DFT results

1. the reaction Mo(NH3)(CO)6* → Mo(CO)6* + NH3* on Mo/N-terminated β-Mo2N(001): RPBE//rev-vdW-DF2 (remark: only an estimate, as no saddle converged) E_TS − E_IS, with the adsorbed reactant as initial state 0.39 eV
2. bare rutile TiO2(110), ordered monolayer of the carboxylic acid C5H10O2 (R-COOH → RCOO* + H*, R = butyl, H* on a surface anion): optB88-vdW on rev-vdW-DF2 geometries (remark: this kind of calculation missed its lab check; sensitive to the slab's thickness; at one density or more, not every molecule is bonded to the surface; at one density or more, protons moved, so the layer isn't quite the equation's product) packing density with the lowest energy per molecule among 2.61, 3.49 and 5.23 2.61 molecules/nm²